Simulation summary

## PdPt<sub>2</sub>Si<sub>3</sub> in P4mm
DFT-PBEsol results
density of states within about 0.4 eV of the Fermi level: 0.169 states/eV per atom